First-principles data

At the PBEsol level, a (010)-oriented surface of monoclinic As₂GaIn₂P (space group Cm) (6.2-Å-thick slab) shows an avg. NN distance rNN of 2.455 angstrom, an extent of the slab's atomic coordinates along the surface normal of 4.759 angstrom and a min. internuclear distance of 2.314 angstrom.

At the r2SCAN level, a (112̄0)-oriented surface of trigonal LuF₃ (lutetium fluoride) (space group P3̄m1) (3.9-Å-thick slab) shows an avg. NN distance rNN of 2.143 angstrom, an extent of the slab's atomic coordinates along the surface normal of 2.674 angstrom and a min. internuclear distance of 2.141 angstrom.

At the PBE+D3(BJ) level, a sheet of HfSTe (space group P3m1) (1 layer) shows an avg. NN distance rNN of 2.655 angstrom, a separation of the outermost nuclei along the surface normal of 3.225 angstrom and a lattice constant a of 3.759 angstrom.

According to PBE, the (10-10) surface of NiAs-type VP (space group P63/mmc) (10.9 Å film) has an avg. NN distance rNN of 2.360 angstrom, an extent of the slab's atomic coordinates along the surface normal of 10.09 angstrom and a min. internuclear distance of 2.311 angstrom.

According to PBEsol, a (110)-oriented surface of tetragonal CrN₂Zr (space group P4/mmm) (4.4-Å-thick slab) has an avg. NN distance rNN of 2.041 angstrom, an extent of the slab's atomic coordinates along the surface normal of 2.350 angstrom and a min. internuclear distance of 2.002 angstrom.

At the PBE level, a (112̄0)-oriented surface of rhombohedral AsGaInN (space group R3m) (5.6-Å-thick slab) shows an avg. NN distance rNN of 2.176 angstrom, an extent of the slab's atomic coordinates along the surface normal of 4.820 angstrom and a min. internuclear distance of 1.923 angstrom.

According to PBE, the (001) surface of RuNiGeSi (space group P21/m) (12.9 Å film) has an avg. NN distance rNN of 2.352 angstrom, an extent of the slab's atomic coordinates along the surface normal of 11.94 angstrom and a min. internuclear distance of 2.275 angstrom.

At the PBEsol level, the (11-20) surface of In2PSb (space group R3m) (4.4 Å film) shows an avg. NN distance rNN of 2.566 angstrom, an extent of the slab's atomic coordinates along the surface normal of 3.159 angstrom and a min. internuclear distance of 2.489 angstrom.

At the PBEsol level, a (010)-oriented surface of monoclinic Ga₈HfNa (space group C2/m) (6.7-Å-thick slab) shows an avg. NN distance rNN of 2.680 angstrom, an extent of the slab's atomic coordinates along the surface normal of 5.574 angstrom and a min. internuclear distance of 2.545 angstrom.

According to PBEsol, the (100) surface of HfZrAu4 (space group C2/m) (8.7 Å film) has an avg. NN distance rNN of 2.858 angstrom, an extent of the slab's atomic coordinates along the surface normal of 7.234 angstrom and a min. internuclear distance of 2.824 angstrom.

At the PBEsol level, a (101̄0)-oriented film of MnSb (manganese antimonide) (thickness ~10 Å, Bi replacing the outermost Sb atoms) shows an avg. NN distance rNN of 2.687 angstrom, a separation of the outermost nuclei along the surface normal of 9.538 angstrom and a dNN between a substituted site and the rest of the film of 2.763 angstrom.

At the PBEsol level, a (112̄0)-oriented surface of trigonal ordered Cd₀.₅Hg₀.₅Te (space group P3m1) (6.9-Å-thick slab) shows an avg. NN distance rNN of 2.766 angstrom, an extent of the slab's atomic coordinates along the surface normal of 4.972 angstrom and a min. internuclear distance of 2.746 angstrom.

At the PBE level, a (112̄0)-oriented surface of rhombohedral Ge₄SSnTe₄ (space group R3m) (8.4-Å-thick slab) shows an avg. NN distance rNN of 2.723 angstrom, an extent of the slab's atomic coordinates along the surface normal of 6.600 angstrom and a min. internuclear distance of 2.474 angstrom.

At the PBE level, a (112̄0)-oriented film of Al₄As₂PSb (~8 Å thick, indexed on the ordered crystal's axes, outermost Sb replaced by N) shows an avg. NN distance rNN of 2.303 angstrom, a separation of the outermost nuclei along the surface normal of 6.506 angstrom and a dNN between a substituted site and the rest of the film of 1.849 angstrom.

According to r2SCAN, the (10-10) surface of ZrSiC2 (space group P63mc) (11.4 Å film) has an avg. NN distance rNN of 1.935 angstrom, an extent of the slab's atomic coordinates along the surface normal of 11.15 angstrom and a min. internuclear distance of 1.790 angstrom.

According to rev-vdW-DF2, a sheet of CrGaS2Br2 (space group Pmm2) (2 layers) has an avg. NN distance rNN of 2.453 angstrom, a separation of the outermost nuclei along the surface normal of 13.69 angstrom and an average layer-to-layer distance of 8.011 angstrom.